A 2D form of ordered InCl$_{0.5}$Br$_{0.5}$ (in-plane strain: +1%, biaxial) was studied in HSE06@PBE (remark: doubtful), where its IP equals 5.48 eV.
A 2D form of ordered In$_{0.5}$Ga$_{0.5}$Se was studied in DFT-PBE, where its IP equals 5.90 eV.
Within SCAN, a sheet of HfPtS2Se2 (remark: doubtful) is found to have an IP of 5.98 eV.
Within DFT-PBEsol, a 2D form of AlIn$_{4}$GaTe$_{6}$ (remark: doubtful) is found to have an IP of 5.37 eV.
A sheet of HfZrSe4 was studied in DFT (LDA), where its IP equals 5.68 eV.
Within rev-vdW-DF2, a 2D form of ordered GeS$_{0.5}$Se$_{0.5}$ is found to have an IP of 4.75 eV.
A sheet of PbO (on the lattice of SnO) was studied in DFT-HSE06, where its IP equals 5.65 eV.
Within DFT-PBEsol, a 2D form of ordered Hf$_{0.5}$Ti$_{0.5}$NCl (remark: doubtful) is found to have an IP of 6.92 eV.
Within PW91, a 2D form of Sb$_{2}$S$_{3}$ (in-plane strain: +1%, biaxial) is found to have an IP of 6.16 eV.
A 2D form of InI$_{3}$ was studied in BLYP, where its IP equals 6.01 eV.
A 2D form of ordered InTe$_{0.5}$Se$_{0.25}$S$_{0.25}$ (uniaxially strained by -0.75% along a shortest lattice vector) was studied in r2SCAN+rVV10 (remark: doubtful), where its IP equals 5.54 eV.
Within HSE03, a nanosheet of HfZrTiS6 is found to have an IP of 6.69 eV.